Computed values

HSE06 ΔSCF on r2SCAN geometries predicts that the germanium–chlorine complex (Ge_Zr–Cl_O) in m-zirconia (charge +1, on the O site with 3 Zr at 2.05 to 2.16 Å, atom: Cl with 1 Ge at 2.32 Å, 2 Zr at 2.50 to 2.53 Å and 8 O at 2.70 to 2.99 Å, part of the defect) (remark: such values missed their lab check, which had only other elements) has a core-level Cl 2p binding-energy shift (relative to Cl on O's site at charge +1) of -0.12 eV.
HISS predicts that nitrogen substituting for oxygen in amorphous indium zinc oxide with In:Zn = 1:5 (O site, host d(O–Zn) = 1.95, 1.96, 1.96, 2.01 Å, E_F = E_CBM, μ = ½E(N2) and ½E(O2)) (remark: a learned potential made the glass; not checked against measurements, and a related check on crystals missed; a single hole may be bound too weakly; one site in one model) has a formation energy (charge 0) of 5.03 eV.
transition-state theory on r2SCAN+rVV10 predicts that the reaction Si-O + NH3 → Si-NH2 + H-O of one molecule with one Si-O bond in amorphous SiO_x network with stoichiometry x = 1.75 (represented by Si40O70) (one site chosen for a low-lying TS, d(Si–O) = 1.63 Å, ∠Si–O–Si = 140°, 4 O on the attacked Si, 2 Si on the leaving O) (remark: not checked against measurements; the glass is a bond-switching model; no tunnelling or back reaction) has a log10 of the prefactor in s⁻¹ (including the zero-point term, 25 °C) of 14.8, a log10 of the rate constant in s⁻¹ (once the molecule is beside the bond, 400 °C) of 5.8, a log10 of the rate per bond in s⁻¹ (in equilibrium with the gas at 1 bar, 400 °C) of 1.9, a log10 of the prefactor in s⁻¹ (including the zero-point term, 400 °C) of 13.6, a log10 of the rate constant in s⁻¹ (once the molecule is beside the bond, 900 °C) of 8.8 and a log10 of the rate per bond in s⁻¹ (in equilibrium with the gas at 1 bar, 900 °C) of 3.5.
LAK on r2SCAN geometries predicts that an O atom (bonded to 1 In, 1 Ga and 1 Zn; 3.42 Å from the defect) at an O vacancy (charge +2; the missing O was bonded to 1 Ga and 2 Zn; nearest metals Ga at 2.5 Å, Zn at 2.8 Å, Zn at 2.9 Å, In at 3.0 Å and Ga at 3.7 Å) in amorphous InGaZnO4 of low density (4.75 g/cm³) (remark: such values missed their lab check; a learned potential made the glass) has a quadrupole coupling C_Q of ¹⁷O of 4.39 MHz.
PBEsol (partly with r2SCAN force constants) + T-matrix and Boltzmann transport predicts that an interstitial fluorine atom (F_i) in beta-gallium oxide (1E20 defects/cm3, charge -1 each, free-carrier scattering off, lattice constants b < c < a) (remark: the same calculation in r2SCAN missed its lab check on dopants that give free carriers; the defect's scattering is probably a little low) has a lattice thermal conductivity at 300 K (along a) of 11.3 W/(m K), a lattice thermal conductivity at 300 K (along b) of 18.0 W/(m K) and a lattice thermal conductivity at 300 K (perpendicular to a and b) of 14.8 W/(m K).
r2SCAN-D4//ωB97X-D3(BJ) gives the gas-phase silylation Rh(EtCp)(chd) + SiH4 → Rh(SiH3)(chd) + EtCpH (EtCpH: 1-ethylcyclopentadiene, chd: 1,3-cyclohexadiene) (remark: not checked against measurements) a reaction enthalpy at 298 K of 195.1 kJ/mol.
HSE06 on r2SCAN geometries gives cleavage along the (211) plane of silicon (Si) in Fd-3m (a cut that shares one atomic plane's atoms between the two sides, reconstructed in a cell of 3.85 × 18.84 Å) (remark: not checked against measurements; may depend on the slab's thickness; the slab may have begun to change phase, so it may depend on the thickness) a relaxed work of separation (both faces together, for the lowest structure found in r2SCAN) of 3.05 J/m².
RPBE gives platinum dialuminide (PtAl2) in Fm-3m (cubic fluorite phase) a lattice constant a of 5.977 Å. Experiment gives it a = 5.922 Å (cubic).
HSE predicts that silicon-site chromium (Cr_Si) in β-silicon nitride in P63/m (charge 0, spin 1, about Cs symmetry, nucleus: N with 2 Si at 1.73 Å and 1 Cr at 1.79 Å, 1.79 Å from the atom with the most spin) has a net p spin on the atom (in its PAW sphere) of -0.037 electrons.
harmonic transition-state theory on optB88-vdW//rev-vdW-DF2 gives the reaction Al(hfac)* → Al* + hfac* on Ru(0001) (hfac: hexafluoroacetylacetonate) (remark: the same calculation in rev-vdW-DF2 missed its lab check on barriers) a log10 of the forward rate constant in s⁻¹ (200 °C) of -1.8, a log10 of the forward rate constant in s⁻¹ (300 °C) of 0.9, a log10 of the forward rate constant in s⁻¹ (400 °C) of 2.8 and a log10 of the backward rate constant in s⁻¹ (300 °C, per site at unit coverages) of 10.3.
HSE06-D3(BJ)//r2SCAN+rVV10 gives the reaction SiH4(g) + H* → SiH3* + H2(g) (exchange with a surface group; the molecule's Si atom gives one of its own H atoms to the leaving group, and takes the surface's) at a surface Si atom on H-covered (0001) surface of 4H-SiC (0.98 nm² surface cell) (remark: not checked against measurements; the saddle covers only part of the step) an activation barrier (from the adsorbed state) of 2.41 eV, a transition-state energy (relative to the separated reactants) of 2.20 eV, a reverse barrier (from the adsorbed products) of 0.60 eV and an overall barrier (largest rise from any state to a later one, desorption included) of 2.41 eV.
r2SCAN+rVV10 predicts that Fe-doped, O-deficient tetragonal Hf0.5Zr0.5O2 (P42/nmc) with Fe on 6.25% of cation sites and compensating vacancies on 1.56% of O sites (stress-free, Hf15Zr15Fe2O63 SQS supercell, one configuration) (remark: not checked against measurements) has a shortest edge of the pseudocubic cell of 5.062 Å, a middle edge of the pseudocubic cell of 5.071 Å and a longest edge of the pseudocubic cell of 5.177 Å.